Simulation summary

non-crystalline In–Ga–Zn oxide with [In]:[Ga]:[Zn] = 1:3:2, O atom (bonded to 1 Ga and 2 Zn at 1.80 to 1.98 Å), pristine structure from quench run 8; LAK on r2SCAN geometries (remark: such values missed their lab check; a learned potential made the glass); oxygen-17 quadrupolar coupling C_Q: 4.16 MHz
Si(110), with one H on each top Si atom, ordered monolayer of the alkene C10H20 (Si-H* + R-CH=CH2 → Si-CH2CH2R*, R = octyl), 3.19 molecules per nm², 2 per cell; BEEF-vdW on rev-vdW-DF2 geometries (remark: not checked against measurements); reaction energy per molecule relative to the uncoated surface and gas-phase molecules (negative = favorable): -1.61 eV
α-cristobalite SiO2(101) with 4.9 single silanols per nm², band of the O-H stretch of weakly hydrogen-bonded OH bonded to Si (the higher in wavenumber of 2 such; one mode per cell) at the reacting site before the step Mg-O-H* + Hf(NMe2)4 → Mg-O-Hf(NMe2)3* + HNMe2 (earlier: MgCp2 binds at O-H and loses Cp as CpH, then H2O replaces the grafted group's Cp with OH, releasing CpH), 1.6 nm² cell; rev-vdW-DF2 (remark: not checked against measurements; other bonds also changed, which the equation doesn't show); IR intensity per cell with the field normal to the surface: 12 km/mol
reaction Al(acac)I2* → Al(acac)I* + I* on Al-terminated Ni2Al3(10-11), acac: acetylacetonate; RPBE//rev-vdW-DF2 (remark: no saddle, as the path falls straight to the products; the top lies below the separated reactants or products); barrier along the proposed path, relative to the adsorbed reactant: -0.01 eV; highest energy on the proposed pathway, relative to the vapour-phase reactant: -0.92 eV
a-Ga-Zn-O (cation ratio Ga:Zn = 1:5), Ga atom (bonded to 4 O at 1.82 to 1.88 Å) (the lower in coupling of 2 such), pristine structure from quench run 7; LAK on r2SCAN geometries (remark: such values missed their lab check; a learned potential made the glass); ⁷¹Ga NMR quadrupolar coupling parameter C_Q: 9.4 MHz
bare β-Si3N4(0001), C atom (bonded to H and 2 C, and to Si of the surface) of intact adsorbed RuCp2, coverage 0.67 per nm²; HSE06 ΔSCF on r2SCAN+rVV10 geometries (remark: its lab check passed, but had no case like this; the surface is metastable, as it has a lower form; partly dissociated, with a bond stretched by over 18%); E$_B$(C 1s) (adsorbate-free surface E$_{vac}$ = 0, calibrated to one experimental line): 289.66 eV
A-type La$_2$O$_3$, substitutional vanadium impurity at the La site, total magnetic moment 1 μB for q = +1 and 2 μB for q = 0; HISS (remark: such values missed their lab check); PL band width W(0 K) for electron capture by the +1 state: 0.63 eV
rutile GeO$_2$, Sb$_\text{i}$ diffusion, path: the lowest for long-range travel, charge +3; DFT-HSE06 (remark: a rival form or path lies close; not checked against measurements); migration volume ΔV$_m$ = ∂E$_m$/∂P: 1.4 Å3; rate of change of the diffusion barrier with equibiaxial tensile strain in the (001) plane: -218 meV/%; min. dE_m/dε over orientations (uniaxial stress ∥ [100], tensile ε > 0): -129 meV/%; maximum strain derivative of the migration barrier over orientations, uniaxial stress along [100] (tensile strain positive): 10 meV/%
a-Ga-Zn-O (cation ratio Ga:Zn = 2:1), Ga atom (bonded to 5 O; 3.66 Å from the defect) at an O vacancy holding one H (charge -1; as H on metal; the missing O was bonded to 2 Ga and 1 Zn; nearest metals Zn at 1.8 Å, Ga at 1.8 Å, Ga at 2.4 Å, Ga at 3.0 Å and Ga at 3.2 Å); DFT-r2SCAN (remark: such values missed their lab check; a learned potential made the glass; it may ionize in a larger cell; metals trap two of the electrons); ⁷¹Ga NMR quadrupolar coupling parameter C_Q: 30.3 MHz; EFG tensor asymmetry: 0.57
freestanding (011)-oriented monoclinic HfO$_2$ (P21/c) thin film with a thickness of 8 cation layers, top and bottom surfaces each with 1 × (3 O exchanged for 2 N) per 37 Å² cell; one-shot HSE06 on r2SCAN+rVV10 orbitals and geometries (remark: this method missed its lab check; the k-mesh can miss a band edge); ionisation energy from the bulk band edge (mean of both faces): 6.08 eV
SiI* dissociation to I* and Si* on CoSi$_2$(110) with mixed Co/Si termination; rev-vdW-DF2; Si-I separation at the saddle point for the dissociating bond: 3.06 angstrom; TS imaginary mode frequency with a frozen slab (absolute value): 29 1/cm; transition-state net Bader charge of the adsorbate: -0.03 e; ZPE correction to the forward barrier: -0.02 eV
near-interfacial O_i defect in an a-HfO$_2$/a-InGaZnO$_4$ stack, 6.1 Å into the amorphous InGaZnO4 from interface 1, bonded to 1 In + 1 O + 1 Zn at charge 0, bonded to 3 Ga + 1 In at charge -2; DFT-HSE06 (remark: one site in one model; a metastable level; this method missed its lab check); thermodynamic transition level ε(-1/-2) relative to the valence band maximum of amorphous InGaZnO$_4$: 1.06 eV; trap depth below the conduction band of amorphous InGaZnO$_4$, -1/-2 transition: 1.57 eV; thermodynamic transition level ε(-1/-2) relative to the valence band maximum of amorphous HfO$_2$: 0.82 eV; trap depth below the conduction band of amorphous HfO$_2$, -1/-2 transition: 4.73 eV
second transition state in the aqueous oxidation of the Ge-Ge bond of Ge(OH)2F-GeH3 (a cluster model of germanium) by HO2⁻, 3 further explicit waters, etchant at 1 mol/L, multistep oxidation; at this point: Ge-O forms, Ge-Ge breaks and O-O breaks; B3LYP-D4/C-PCM; germanium–germanium separation along the bond to the leaving group: 2.582 angstrom; modulus of the imaginary frequency ω$_i$: 508 1/cm
AlSb (F-43m) with 6.25% of the Al atoms replaced by Ge (1.1×10²¹ cm⁻³), periodic dopant array, charge state q = 0, cell fixed to the undoped r2SCAN+rVV10 lattice, no SOC; DFT-r2SCAN (remark: not checked against measurements; one dopant per cell can't show mixed charge states); number of free carriers per dopant atom in the host bands: 0.00
bare rutile SnO2(110), ordered monolayer of the phosphonic acid C11H25O3P (R-PO(OH)2 → RPO3H* + H*, R = undecyl, H* on a surface anion), 3.11 molecules per nm², 2 per cell; optB88-vdW on rev-vdW-DF2 geometries (remark: not checked against measurements; sensitive to the slab's thickness; a proton has passed between the heads, so the equation gives their average form); reaction energy per molecule relative to the uncoated surface and gas-phase molecules (negative = favorable): -4.57 eV
gas-phase dissociative ionization e⁻ + Se(NHMe)(NEtMe) → Se(NHMe) + NEtMe⁺ (rearranged) + 2 e⁻; ωB97M-V//ωB97X-D3(BJ) (remark: not checked against measurements); thermochemical onset at 0 K: 7.01 eV
an extra Pd atom in amorphous Zr41Si11N48, relaxed from the largest voids, mean over sites; PBEsol on r2SCAN geometries (remark: not checked against measurements; a learned potential made the glass); incorporation energy with respect to bulk Pd: -0.25 eV
polar orthorhombic (Pca21) ZrO$_2$ with Y on 12.5% of the cation sites and compensating vacancies on 3.12% of the O sites, coherent with the (001) plane of the polar phase at 0% biaxial strain, in its own most stable orientation, one SQS supercell (Zr$_{28}$Y$_4$O$_{62}$); DFT (LDA) (remark: not checked against measurements); calculated band-gap energy (counting any defect levels): 3.44 eV
N diffusion along the coincidence interface of Mo(110) with Ti(0001), matched at 15:14 surface cells, rotated by 0.4°, Ti strained by 1.4% and -0.6%; RPBE (remark: the same calculation in r2SCAN missed its lab check; an idealized interface; may depend on the cell's width; some host atoms leave their sites in the lowest form; the defect probably lies lower away from the interface; a lower structure of the clean boundary exists); E(N_i) − E(most stable N state there): 0.00 eV
fluorinated m-HfO$_2$($\bar{1}$11) with 18.3 F/nm², reaction Hf(OiPr)4* → Hf vacancy + Hf(OiPr)4(g) at a top Hf atom (originally bonded to 6 F; already out on the surface, 6.3 Å from its lattice site), reconstructed surface, 1.31 nm² cell; HSE06-D3(BJ)//r2SCAN+rVV10 (remark: not checked against measurements; includes a rearrangement of the surface; the surface has many rebuilt forms, and lower ones may exist; the surface is metastable, as it has a lower form); energy change on desorption of the etch product: 4.08 eV
cubic (zinc blende) AlN with 12.5 cation% substitutional Mg and compensating N vacancies (4.17% of N sites), fully relaxed Al$_{42}$Mg$_6$N$_{46}$ supercell, one special quasi-random structure; DFT-r2SCAN (remark: the same calculation in HSE06 missed its lab check); calculated band-gap energy (counting any defect levels): 1.51 eV
the aqueous cleavage of the Si-O bond of Si(CF3)(OH)2-OSiH3 (a cluster model of a low-k film or a silane's monolayer) by water (helped by H3PO4), 3 further explicit waters, etchant at 1 mol/L, associative path; B3LYP-D4/C-PCM (remark: this method missed its lab check); increase in Gibbs energy at 25 °C across the pair of points setting the barrier in ωB97M-V: 65.0 kJ mol⁻¹
interstitial F at the Σ7 (321)[$\bar{1}$11] STGB in CsCl-type NiAl, solute coverage of one atom per 0.92 nm²; DFT-r2SCAN (remark: not checked against measurements); ΔW$_{sep}$ per solute atom (Rice-Wang), as-cleaved solute site, negative for embrittlement: -0.41 eV; change in work of separation per unit area (solute left in its as-cleaved position): -0.07 J m-2; ΔE$_{FS}$, interstitial solute from bulk NiAl to the cleaved surface, solute not relocated after cleavage (negative if bound): -2.37 eV
cleavage of CO$_2$* into CO* and O* on Ru(10$\bar{1}$5) with 8.9 CO per nm² preadsorbed, simulation cell of 1.35 nm² in the surface plane; r2SCAN+rVV10//rev-vdW-DF2 (remark: not checked against measurements; the layer rearranges into a higher form than its reference, and a lower one may exist; the search may have missed a lower arrangement of the layer); Δ$_r$E for separately adsorbed species: -0.46 eV